[DFT-PBE] LiC in Immm, N substituting for C, 1 in 16 (remark: doubtful: it includes the strain energy of another functional's geometry): substitution energy = -0.3 eV
[MACE-MPA-0 (machine-learned potential)] LiMg2Ag3 in P-3m1: bulk modulus = 48 GPa
[DFT-PBE] CoNiSi4(100) surface in P4/nmm, 3.8 Å thick film: surface energy = 1.5 J m-2
[DFT (LDA)] NaCl-type cadmium selenide (remark: doubtful): average DOS within approximately ±0.4 eV of the Fermi level = 0.217 states/eV per atom